Simulation summary

compound  space group  functional  remark  result
CaMg30MnO32  #123  hybrid DFT (HSE06)  -  sizes of the largest moments within atomic spheres (Mn) 4.10 μB
Sr3FeGe2O9  #164  r2SCAN+U  metallic, and in good metals electrons carry most of the heat  bulk over shear modulus 1.55; longitudinal sound speed 6.88 km/s; transverse sound speed 4.05 km/s; mean sound speed 4.49 km/s; Debye temperature 597 K; minimum lattice thermal conductivity 1.7 W/(m K)